Task: estimate the r2SCAN result for a cadmium-for-iridium substitution in Ba2IrO4 in I4/mmm, no. 139 (1 in 5).
Answer: D(E) averaged from about 0.4 eV below to about 0.4 eV above EF 0.468 states/eV per atom

Q: What does r²SCAN+SOC give for a phosphorus-for-nitrogen substitution (next to 4 Ti and 2 W) in Ti2W2N3 in I4/mmm, no. 139 (1 in 15)?
A: The D(E) averaged from about 0.4 eV below to about 0.4 eV above EF is 0.372 states/eV per atom.

Task: estimate the PBEsol result for a neutral Sn-on-Pd antisite in PdCuSn2 in P-3m1 (36-atom cell).
Answer: D(E) averaged from about 0.4 eV below to about 0.4 eV above EF 0.340 states/eV per atom

Q: What does vdW-DF-cx give for Pb substituting for Hf in HfTa2NbC4 in R3m (1 in 4)?
A: The D(E) averaged from about 0.4 eV below to about 0.4 eV above EF is 0.329 states/eV per atom.